Calculated properties

compound & system & theory & remark & change in work function on coating [eV] \\
\hline
clean Mo(110) & ordered monolayer of the phosphonic acid C18H39O3P (R-PO(OH)2 → RPO3* + H2, R = octadecyl), areal density 3.58 nm⁻², 1-molecule supercell & r²SCAN+rVV10 on rev-vdW-DF2 geometries & this kind of calculation missed its lab check; such changes were mostly too negative & -1.91 \\